Computed values

PET-MAD-S 1.6 (machine-learned potential) run on lanthanum palladium gallium silicide (LaPdGa₂Si) [Imm2] finished: wavenumber of the lowest-lying optical phonon at the Brillouin zone centre (negative if imaginary) = 13.44 cm^-1